First-principles data

At the PBEsol on r2SCAN geometries level, Hf on Rh's site in RhSi (space group Pnma) (remark: not checked against measurements; may not be converged with the cell's size) shows a solution energy (against bulk Hf and bulk Rh) of 1.61 eV.

According to r2SCAN, Pt at the W position in WC (space group P-6m2) (Δμ$_i$ ≤ 0 and vacancy E$_f$ ≥ 0 as the only bounds on the rich limits, no limits from other compounds) (remark: not checked against measurements) has a solution energy (W-rich, Pt from bulk Pt) of 3.35 eV and a solution energy (C-rich, Pt from bulk Pt) of 2.89 eV.

According to RPBE on rescaled r2SCAN geometries, Br trapped at a vacancy of Si in Ni3Si (space group Pm-3m) (Br next to 12 Ni, including the vacancy's formation, Br taken from Br2 gas, removed Si referred to the pure element) (remark: not checked against measurements) has a solution energy (without zero-point energy) of 4.76 eV and a solution energy (with zero-point energy from r2SCAN) of 4.78 eV.

According to optB86b-vdW on r2SCAN geometries, Hf on Zr's site in ZrN (space group Fm-3m) (rich limits set by the pure elements or spontaneous vacancies, ignoring other compounds) (remark: not checked against measurements) has a solution energy (Zr-rich, Hf from bulk Hf) of -0.29 eV and a solution energy (N-rich, Hf from bulk Hf) of -3.11 eV.